Relaxed structures from a DFT study of SiH3CH3 adsorbed on Si-terminated C54-TiSi2(111) precovered with 3.9 (Cp) per nm²

They can include metastable forms and reference structures, such as a clean host or a free molecule. Learned potentials proposed many of the starting structures, and made any amorphous part.

A slab (C36H41Si65Ti32), relaxed in rev-vdW-DF2 with the first 40 atoms held:
174
Lattice="13.9682 0 0 -5.9337 13.0041 0 0 0 27.5" pbc="T T F"
Si 10.981 0.555 6
Si 1.509 2.181 6
Si 6.006 3.806 6
Si 10.502 5.432 6
Si 1.03 7.057 6
Si 5.526 8.683 6
Si -3.946 10.308 6
Si 0.551 11.934 6
Si 8.08 1.548 6.934
Si -1.392 3.174 6.934
Si 3.104 4.799 6.934
Si 7.601 6.425 6.934
Si -1.871 8.05 6.934
Si 2.625 9.676 6.934
Si 7.122 11.301 6.934
Si -2.35 12.927 6.934
Ti 13.449 0.798 7.256
Ti 3.977 2.423 7.256
Ti 8.473 4.049 7.256
Ti -0.999 5.674 7.256
Ti 3.498 7.3 7.256
Ti 7.994 8.925 7.256
Ti -1.478 10.551 7.256
Ti 3.019 12.176 7.256
Ti 6.051 0.165 8.19
Ti 10.548 1.791 8.19
Ti 1.076 3.416 8.19
Ti 5.572 5.042 8.19
Ti 10.068 6.667 8.19
Ti 0.597 8.293 8.19
Ti 5.093 9.918 8.19
Ti -4.379 11.544 8.19
Si 1.948 1.04 8.512
Si 6.445 2.666 8.512
Si 10.941 4.291 8.512
Si 1.469 5.917 8.512
Si 5.965 7.542 8.512
Si -3.506 9.168 8.512
Si 0.99 10.793 8.512
Si 5.486 12.419 8.512
Si -1.47 6.957 9.436
Si 7.514 10.223 9.447
Si -1.935 11.843 9.442
Si 8.497 0.456 9.455
Si 12.995 2.084 9.458
Si 3.535 3.699 9.459
Si 8.008 5.345 9.453
Si 3.024 8.591 9.456
Si 4.351 1.292 9.712
Si 8.851 2.91 9.732
Si -0.644 4.545 9.717
Si 3.86 6.165 9.735
Si -1.118 9.411 9.703
Si 8.358 7.805 9.764
Si 3.39 11.053 9.756
Si 7.883 12.684 9.756
Si 1.432 2.288 10.532
Si 0.94 7.169 10.54
Si -3.992 10.436 10.546
Si 0.488 12.059 10.543
Si 10.956 0.685 10.597
Si 5.951 3.915 10.581
Si 10.41 5.533 10.586
Si 5.469 8.793 10.564
Ti 11.327 3.166 11.139
Ti -3.144 8.019 11.118
Ti -3.599 12.915 11.13
Ti 6.844 1.524 11.18
Ti 1.854 4.791 11.163
Ti 6.354 6.398 11.178
Ti 1.357 9.646 11.171
Ti 5.87 11.272 11.192
Ti 3.974 2.496 11.879
Ti 8.396 4.1 11.898
Ti -1.164 5.774 11.868
Ti -1.54 10.634 11.884
Ti 13.383 0.9 12.004
Ti 3.382 7.303 11.958
Ti 2.946 12.21 12.017
Ti 7.94 8.978 12.052
Si 4.791 0.14 12.197
Si 9.38 1.735 12.241
Si -0.239 3.468 12.209
Si 4.377 4.952 12.235
Si 8.83 6.575 12.236
Si -0.704 8.248 12.175
Si 3.832 9.816 12.216
Si 8.355 11.54 12.202
Si 1.687 2.19 12.865
Si -3.797 10.035 12.914
Si 1.031 6.787 12.979
Si 5.587 8.303 12.995
Si 0.6 11.603 12.956
Si 11.126 0.114 13.058
Si 6.162 3.466 13.136
Si 10.637 5.216 13.179
H -1.396 10.57 13.889
C -2.448 10.405 14.321
H 12.739 2.126 14.411
H 7.571 9.979 14.41
H 8.419 0.3 14.473
C 12.777 1.063 14.639
C 7.31 8.957 14.678
C 2.198 12.278 14.7
H 0.979 0.649 14.805
H 3.427 7.654 14.85
C -0.048 0.318 14.936
H 10.545 2.644 14.894
H -2.156 8.214 14.873
H -2.907 12.56 14.868
H 9.109 4.887 15.037
C 2.749 6.815 14.99
C 1.29 6.91 15.003
H 9.259 7.973 14.972
C 5.938 8.527 15.005
H 4.1 11.196 14.98
C 0.808 11.864 14.959
C 11.597 0.262 15.057
C 6.099 3.371 15.136
C 10.203 4.853 15.12
C 8.178 7.938 15.071
C 3.023 11.216 15.082
H 4.091 5.078 15.222
C 3.086 5.486 15.221
C -2.433 9.213 15.209
C -2.832 11.526 15.205
H 0.019 12.583 15.195
H 3.91 2.737 15.27
H 6.024 4.459 15.315
C 0.805 5.587 15.33
H 0.75 7.826 15.256
H 5.167 9.245 15.297
C 10.804 3.549 15.433
C 1.895 4.734 15.427
H -0.245 5.32 15.428
H 10.72 0.738 15.509
C 4.937 2.568 15.588
H 1.844 3.661 15.601
C 2.218 10.181 15.634
C 0.889 10.569 15.586
C 7.597 12.117 15.595
C 7.416 6.904 15.694
C 6.082 7.261 15.685
C 6.225 12.086 15.69
C 7.257 2.752 15.826
H 8.283 3.104 15.763
H 0.028 10.001 15.939
H 2.59 9.241 16.033
H 8.288 11.366 15.973
C 10.814 5.784 16.089
H 7.822 5.998 16.139
H 5.262 6.701 16.129
H 10.555 6.833 16.192
H 5.65 11.314 16.195
C 5.379 1.577 16.417
C 11.73 3.709 16.428
C -2.807 9.608 16.465
C -3.047 11.034 16.464
C 6.816 1.7 16.574
H 2.15 1.568 16.748
H 12.373 2.933 16.844
C -2.245 5.095 16.844
H 4.761 0.808 16.882
H 7.437 1.045 17.186
H -2.915 8.959 17.334
H -3.358 11.616 17.331
H -1.617 5.515 17.63
Si 1.826 1.89 18.172
H 0.364 2.189 18.248
H 2.629 4.239 18.202
H 3.924 3.118 18.68
C 2.851 3.334 18.786
H 2.092 0.657 18.977
H 2.639 3.543 19.843

A slab (C36H41Si65Ti32), relaxed in rev-vdW-DF2 with the first 40 atoms held:
174
Lattice="13.9682 0 0 -5.9337 13.0041 0 0 0 27.5" pbc="T T F"
Si 10.981 0.555 6
Si 1.509 2.181 6
Si 6.006 3.806 6
Si 10.502 5.432 6
Si 1.03 7.057 6
Si 5.526 8.683 6
Si -3.946 10.308 6
Si 0.551 11.934 6
Si 8.08 1.548 6.934
Si -1.392 3.174 6.934
Si 3.104 4.799 6.934
Si 7.601 6.425 6.934
Si -1.871 8.05 6.934
Si 2.625 9.676 6.934
Si 7.122 11.301 6.934
Si -2.35 12.927 6.934
Ti 13.449 0.798 7.256
Ti 3.977 2.423 7.256
Ti 8.473 4.049 7.256
Ti -0.999 5.674 7.256
Ti 3.498 7.3 7.256
Ti 7.994 8.925 7.256
Ti -1.478 10.551 7.256
Ti 3.019 12.176 7.256
Ti 6.051 0.165 8.19
Ti 10.548 1.791 8.19
Ti 1.076 3.416 8.19
Ti 5.572 5.042 8.19
Ti 10.068 6.667 8.19
Ti 0.597 8.293 8.19
Ti 5.093 9.918 8.19
Ti -4.379 11.544 8.19
Si 1.948 1.04 8.512
Si 6.445 2.666 8.512
Si 10.941 4.291 8.512
Si 1.469 5.917 8.512
Si 5.965 7.542 8.512
Si -3.506 9.168 8.512
Si 0.99 10.793 8.512
Si 5.486 12.419 8.512
Si -1.456 6.95 9.446
Si 7.512 10.22 9.449
Si -1.935 11.835 9.443
Si 8.493 0.459 9.456
Si 12.993 2.086 9.456
Si 3.543 3.694 9.452
Si 8.011 5.344 9.46
Si 3.025 8.584 9.452
Si 4.349 1.288 9.713
Si 8.851 2.912 9.735
Si -0.628 4.547 9.729
Si 3.859 6.161 9.722
Si -1.112 9.397 9.717
Si 3.384 11.056 9.74
Si 8.362 7.806 9.768
Si 7.881 12.681 9.753
Si 1.439 2.285 10.527
Si -3.989 10.424 10.549
Si 0.474 12.071 10.531
Si 10.948 0.682 10.589
Si 5.938 3.917 10.581
Si 10.423 5.535 10.584
Si 0.937 7.163 10.614
Si 5.468 8.785 10.565
Ti 1.86 4.77 11.124
Ti -3.118 8.015 11.144
Ti 1.347 9.675 11.123
Ti -3.603 12.904 11.126
Ti 6.837 1.53 11.19
Ti 11.332 3.16 11.152
Ti 6.351 6.396 11.185
Ti 5.869 11.269 11.188
Ti 3.962 2.506 11.876
Ti 8.39 4.097 11.902
Ti -1.141 5.769 11.893
Ti 3.328 7.326 11.898
Ti -1.531 10.614 11.889
Ti 13.381 0.889 12
Ti 2.951 12.212 12.01
Ti 7.922 8.968 12.055
Si 4.779 0.143 12.207
Si 9.365 1.736 12.241
Si -0.221 3.458 12.207
Si 4.337 4.986 12.243
Si 8.834 6.575 12.233
Si 3.818 9.815 12.175
Si 8.349 11.524 12.209
Si -0.599 8.212 12.266
Si 1.681 2.122 12.854
Si -3.804 10.023 12.917
Si 0.602 11.638 12.943
Si 11.125 0.133 13.043
Si 5.526 8.288 12.99
Si 6.131 3.534 13.133
Si 10.624 5.198 13.174
Si 1.137 6.685 13.198
H -1.404 10.574 13.897
C -2.459 10.418 14.317
H 12.759 2.101 14.394
H 7.66 9.89 14.498
H 8.464 0.259 14.598
C 12.772 1.036 14.62
H 2.152 4.098 14.73
C 7.319 8.883 14.734
H 4.174 11.12 14.745
C 2.255 12.213 14.688
H 0.963 0.572 14.804
H -0.229 5.361 14.833
C -0.072 0.266 14.931
H 10.429 2.657 14.91
H -2.205 8.225 14.853
C 3.098 11.106 14.856
H -2.903 12.575 14.866
C 11.572 0.271 15.046
C 0.742 5.854 14.991
C 5.911 8.53 14.97
C 0.881 11.754 14.951
C 5.946 3.457 15.124
C 10.251 4.889 15.137
H 9.16 5 15.113
C 8.098 7.794 15.114
H 9.183 7.757 15.06
H 3.776 2.766 15.207
C -2.482 9.221 15.196
C -2.852 11.538 15.197
H 5.792 4.538 15.278
C 1.906 5.001 15.285
H 5.169 9.276 15.264
C 2.317 9.983 15.26
H 0.095 12.427 15.302
C 10.785 3.547 15.42
H 2.686 8.972 15.42
C 0.994 10.375 15.358
H 10.704 0.773 15.486
C 4.805 2.602 15.519
C 7.241 6.777 15.635
C 5.932 7.217 15.573
H 0.147 9.748 15.629
C 7.539 12.085 15.605
C 6.166 12.09 15.696
C 7.108 2.865 15.826
H 8.124 3.252 15.791
H 5.039 6.675 15.882
H 7.565 5.818 16.034
C 0.798 6.924 16.001
H 8.211 11.327 16.003
C 10.99 5.78 16.051
H 0.042 7.698 16.113
H 10.805 6.843 16.163
H 5.565 11.346 16.215
C 5.264 1.596 16.324
C 11.793 3.654 16.341
C 2.619 5.568 16.307
C -2.886 9.61 16.444
C -3.107 11.039 16.446
C 6.692 1.762 16.515
H 1.814 2.093 16.566
H 12.411 2.841 16.72
C -2.057 5.039 16.739
H 3.543 5.173 16.732
H 4.66 0.799 16.761
C 1.931 6.759 16.754
H 7.324 1.105 17.113
H -3.029 8.958 17.306
H -3.434 11.62 17.308
H -1.334 5.422 17.459
H 2.265 7.413 17.56
Si 1.532 1.912 18.021
H 0.051 1.812 18.197
H 2.126 0.605 18.442
H 1.787 4.27 18.757
H 3.329 3.391 18.882
C 2.244 3.312 19.042
H 2.065 3.144 20.113

A slab (C36H41Si65Ti32), relaxed in rev-vdW-DF2 with the first 40 atoms held:
174
Lattice="13.9682 0 0 -5.9337 13.0041 0 0 0 27.5" pbc="T T F"
Si 10.981 0.555 6
Si 1.509 2.181 6
Si 6.006 3.806 6
Si 10.502 5.432 6
Si 1.03 7.057 6
Si 5.526 8.683 6
Si -3.946 10.308 6
Si 0.551 11.934 6
Si 8.08 1.548 6.934
Si -1.392 3.174 6.934
Si 3.104 4.799 6.934
Si 7.601 6.425 6.934
Si -1.871 8.05 6.934
Si 2.625 9.676 6.934
Si 7.122 11.301 6.934
Si -2.35 12.927 6.934
Ti 13.449 0.798 7.256
Ti 3.977 2.423 7.256
Ti 8.473 4.049 7.256
Ti -0.999 5.674 7.256
Ti 3.498 7.3 7.256
Ti 7.994 8.925 7.256
Ti -1.478 10.551 7.256
Ti 3.019 12.176 7.256
Ti 6.051 0.165 8.19
Ti 10.548 1.791 8.19
Ti 1.076 3.416 8.19
Ti 5.572 5.042 8.19
Ti 10.068 6.667 8.19
Ti 0.597 8.293 8.19
Ti 5.093 9.918 8.19
Ti -4.379 11.544 8.19
Si 1.948 1.04 8.512
Si 6.445 2.666 8.512
Si 10.941 4.291 8.512
Si 1.469 5.917 8.512
Si 5.965 7.542 8.512
Si -3.506 9.168 8.512
Si 0.99 10.793 8.512
Si 5.486 12.419 8.512
Si -1.461 6.958 9.44
Si 7.512 10.224 9.446
Si -1.937 11.841 9.444
Si 8.494 0.456 9.457
Si 12.997 2.088 9.46
Si 3.539 3.698 9.458
Si 8.012 5.345 9.456
Si 3.025 8.588 9.453
Si 4.351 1.29 9.716
Si 8.851 2.91 9.733
Si -0.635 4.552 9.728
Si 3.865 6.157 9.718
Si -1.115 9.408 9.711
Si 3.387 11.054 9.749
Si 8.358 7.808 9.765
Si 7.886 12.684 9.76
Si 1.449 2.292 10.53
Si 0.481 12.06 10.542
Si 10.954 0.683 10.592
Si 5.942 3.916 10.582
Si 10.425 5.537 10.582
Si 0.935 7.162 10.567
Si 5.472 8.789 10.568
Si -3.995 10.432 10.552
Ti -3.132 8.017 11.126
Ti -3.599 12.91 11.135
Ti 6.84 1.525 11.187
Ti 11.329 3.163 11.153
Ti 1.865 4.791 11.169
Ti 6.357 6.394 11.178
Ti 1.359 9.65 11.161
Ti 5.871 11.274 11.19
Ti 3.969 2.505 11.879
Ti 8.387 4.096 11.899
Ti -1.142 5.772 11.901
Ti 3.359 7.323 11.88
Ti -1.549 10.625 11.891
Ti 13.39 0.897 12.005
Ti 2.95 12.203 12.017
Ti 7.918 8.967 12.058
Si 4.789 0.14 12.212
Si 9.366 1.729 12.238
Si -0.226 3.455 12.193
Si 8.838 6.575 12.228
Si -0.661 8.234 12.204
Si 3.837 9.812 12.197
Si 8.351 11.527 12.213
Si 4.353 4.98 12.251
Si 1.684 2.165 12.865
Si -3.812 10.01 12.921
Si 5.541 8.263 12.996
Si 0.598 11.612 12.955
Si 11.127 0.133 13.052
Si 6.146 3.518 13.14
Si 1.114 6.81 13.09
Si 10.617 5.183 13.164
H -1.412 10.533 13.899
C -2.462 10.359 14.329
H 12.696 2.154 14.457
H 7.499 9.949 14.484
H 8.428 0.242 14.596
C 12.752 1.091 14.682
C 7.242 8.919 14.724
C 2.227 12.198 14.717
H -2.177 8.158 14.848
H 4.152 11.12 14.825
H 0.959 0.705 14.862
H 10.326 2.575 14.87
H 9.027 4.887 14.927
C 3.075 11.105 14.931
H -2.931 12.504 14.906
C -0.066 0.358 14.975
H -0.842 5.273 15.004
H 9.194 7.942 15.016
C 5.868 8.46 14.998
C 0.851 11.735 14.968
C 11.58 0.262 15.061
H 3.802 2.563 15.071
C 5.926 3.387 15.123
C 10.113 4.803 15.079
C 0.986 6.614 15.094
C 8.111 7.892 15.089
C 0.22 5.369 15.223
C -2.45 9.153 15.199
C -2.851 11.466 15.229
H 5.706 4.456 15.295
H 5.079 9.152 15.304
H 0.058 12.411 15.293
C 10.591 3.459 15.441
H 0.513 7.564 15.375
C 2.295 9.992 15.361
C 0.966 10.37 15.421
H 10.689 0.713 15.512
C 4.818 2.461 15.45
C 2.325 6.287 15.602
C 7.347 6.821 15.644
C 6.009 7.161 15.613
H 2.683 9.002 15.585
C 7.588 12.133 15.599
C 1.066 4.378 15.667
H 3.145 6.995 15.679
H 0.12 9.751 15.717
C 6.215 12.078 15.672
H 0.797 3.332 15.818
C 7.08 2.859 15.886
H 8.069 3.307 15.92
C 2.366 4.95 15.91
H 5.185 6.551 15.978
H 8.287 11.382 15.962
C 10.671 5.685 16.128
H 7.749 5.898 16.054
H 5.643 11.282 16.143
H 10.488 6.753 16.205
C 5.29 1.482 16.279
H 3.233 4.403 16.277
C 11.391 3.549 16.546
C -2.825 9.529 16.46
C -3.067 10.954 16.479
C 6.691 1.732 16.551
H 4.711 0.651 16.683
H 2.19 1.48 16.825
H 11.915 2.724 17.027
C 11.431 4.931 16.977
H 7.326 1.114 17.187
H -2.934 8.867 17.319
H -3.379 11.521 17.356
H -1.97 5.303 17.829
Si 2.052 1.667 18.301
H -0.097 2.902 18.335
H -0.379 1.14 18.354
H 2.903 2.822 18.712
C 0.254 1.947 18.753
H 2.581 0.432 18.96
H 0.119 1.983 19.843

A slab (C36H41Si65Ti32), relaxed in rev-vdW-DF2 with the first 40 atoms held:
174
Lattice="13.9682 0 0 -5.9337 13.0041 0 0 0 27.5" pbc="T T F"
Si 10.981 0.555 6
Si 1.509 2.181 6
Si 6.006 3.806 6
Si 10.502 5.432 6
Si 1.03 7.057 6
Si 5.526 8.683 6
Si -3.946 10.308 6
Si 0.551 11.934 6
Si 8.08 1.548 6.934
Si -1.392 3.174 6.934
Si 3.104 4.799 6.934
Si 7.601 6.425 6.934
Si -1.871 8.05 6.934
Si 2.625 9.676 6.934
Si 7.122 11.301 6.934
Si -2.35 12.927 6.934
Ti 13.449 0.798 7.256
Ti 3.977 2.423 7.256
Ti 8.473 4.049 7.256
Ti -0.999 5.674 7.256
Ti 3.498 7.3 7.256
Ti 7.994 8.925 7.256
Ti -1.478 10.551 7.256
Ti 3.019 12.176 7.256
Ti 6.051 0.165 8.19
Ti 10.548 1.791 8.19
Ti 1.076 3.416 8.19
Ti 5.572 5.042 8.19
Ti 10.068 6.667 8.19
Ti 0.597 8.293 8.19
Ti 5.093 9.918 8.19
Ti -4.379 11.544 8.19
Si 1.948 1.04 8.512
Si 6.445 2.666 8.512
Si 10.941 4.291 8.512
Si 1.469 5.917 8.512
Si 5.965 7.542 8.512
Si -3.506 9.168 8.512
Si 0.99 10.793 8.512
Si 5.486 12.419 8.512
Si -1.458 6.95 9.447
Si 7.512 10.221 9.449
Si -1.935 11.835 9.444
Si 8.492 0.46 9.455
Si 12.993 2.086 9.456
Si 3.542 3.694 9.451
Si 8.01 5.343 9.459
Si 3.025 8.584 9.452
Si 4.349 1.288 9.712
Si 8.851 2.913 9.735
Si -0.628 4.547 9.73
Si 3.858 6.161 9.721
Si -1.111 9.398 9.718
Si 3.384 11.056 9.74
Si 8.363 7.805 9.768
Si 7.882 12.681 9.755
Si 1.439 2.283 10.529
Si -3.99 10.425 10.548
Si 0.476 12.071 10.533
Si 10.949 0.681 10.587
Si 5.938 3.917 10.581
Si 10.423 5.536 10.584
Si 0.935 7.163 10.613
Si 5.468 8.785 10.561
Ti 1.858 4.77 11.122
Ti -3.118 8.017 11.145
Ti 1.348 9.673 11.122
Ti -3.601 12.905 11.13
Ti 6.836 1.53 11.19
Ti 11.332 3.159 11.153
Ti 6.351 6.395 11.185
Ti 5.87 11.268 11.192
Ti 3.961 2.505 11.873
Ti 8.383 4.095 11.904
Ti -1.144 5.771 11.893
Ti 3.332 7.328 11.896
Ti -1.531 10.614 11.89
Ti 13.383 0.892 12
Ti 2.95 12.211 12.011
Ti 7.929 8.967 12.05
Si 4.786 0.141 12.209
Si 9.361 1.735 12.238
Si -0.227 3.461 12.209
Si 4.334 4.987 12.234
Si 8.842 6.57 12.237
Si 3.818 9.817 12.174
Si 8.347 11.526 12.213
Si -0.597 8.211 12.272
Si 1.679 2.152 12.861
Si -3.804 10.031 12.916
Si 0.604 11.625 12.946
Si 11.123 0.143 13.039
Si 5.535 8.301 12.985
Si 6.12 3.539 13.137
Si 10.622 5.16 13.169
Si 1.144 6.686 13.195
H -1.407 10.581 13.905
C -2.465 10.433 14.32
H 12.729 2.115 14.412
H 7.726 9.845 14.529
H 8.46 0.228 14.607
C 12.754 1.048 14.618
H 4.186 11.101 14.736
C 2.259 12.179 14.69
H 0.951 0.594 14.785
H 2.426 4.25 14.801
H -0.082 5.234 14.81
H -2.244 8.239 14.839
C 7.356 8.848 14.758
C 3.11 11.077 14.85
C -0.082 0.279 14.909
H -2.896 12.592 14.874
C 11.563 0.27 15.045
H 10.137 2.642 14.994
C 0.819 5.844 14.986
C 5.935 8.526 14.963
C 0.888 11.708 14.954
C 5.885 3.444 15.122
C 10.277 4.89 15.137
H 9.21 5.144 15.14
C 8.101 7.737 15.142
H 9.186 7.674 15.108
H 3.769 2.595 15.18
C -2.514 9.233 15.191
C -2.86 11.553 15.199
H 5.647 4.51 15.28
C 2.05 5.113 15.348
H 5.211 9.288 15.261
C 2.339 9.946 15.252
H 0.1 12.373 15.315
H 2.717 8.938 15.413
C 1.013 10.327 15.353
H 10.69 0.76 15.486
C 4.807 2.503 15.496
C 10.615 3.495 15.47
C 5.913 7.205 15.549
C 7.21 6.735 15.633
H 0.175 9.689 15.625
C 7.54 12.086 15.569
C 6.168 12.083 15.676
C 7.079 2.935 15.831
H 8.062 3.4 15.814
H 5.001 6.681 15.831
C 11.135 5.696 16.029
H 7.5 5.762 16.024
C 0.696 6.895 16.014
H 8.22 11.327 15.951
H -2.855 6.779 16.095
H -0.139 7.59 16.081
H 5.576 11.33 16.191
C 5.332 1.527 16.297
C 11.613 3.49 16.405
C 2.616 5.717 16.437
C -2.936 9.618 16.435
C -3.14 11.049 16.441
C 6.742 1.793 16.5
H 4.779 0.694 16.732
H 0.657 2.942 16.707
H 12.098 2.61 16.825
C -2.033 4.857 16.752
C 1.777 6.824 16.85
H 3.529 5.399 16.941
H 2.246 1.158 17.057
H 7.416 1.179 17.097
H -3.104 8.959 17.288
H -3.476 11.63 17.3
H -1.264 5.16 17.462
H 1.98 7.484 17.693
Si 1.314 2.102 17.75
H 13.399 0.504 18.085
H 2.128 2.985 18.639
C 0.039 1.142 18.743
H -0.636 1.826 19.279
H 0.526 0.496 19.489
